First-principles data

Task: estimate the r²SCAN result for orthorhombic NaHgAsO4 (Cmcm).
Answer: mass that the first step gives off as O2 2.2 %

Q: What does r²SCAN+U give for orthorhombic AlTi2O5 (Cmcm)?
A: The mass that the first step gives off as O2 is 3.2 %.

Q: What does r²SCAN+U give for monoclinic Li4Ni3Sn3Sb2O16 (Cm)?
A: The mass that the first step gives off as O2 is 1.0 %.